Calculated properties

* vanadium molybdenum carbide (VMoC2) (R3m), cell parameters taken from TiMoC2: r2SCAN phonon-limited in-plane resistivity ρab at room temperature 38.07 uOhm cm, phonon-limited electrical resistivity ρc at room temperature 25.00 uOhm cm, λ 0.580, electron mean free path at room temperature 3.591 nm
* ZnNi2V2O8 (Cmce): r2SCAN cell volume per atom 11 Å^3/atom
* Mg-Ir-Zn compound MgIrZn (I4mm): SCAN+rVV10 heat of formation -0.3 eV per atom
* silver zinc tin sulfide (Ag2ZnSnS4) (I-42m), biaxially strained by +1% in the (001) plane: evGW@r2SCAN calculated bandgap 1.4 eV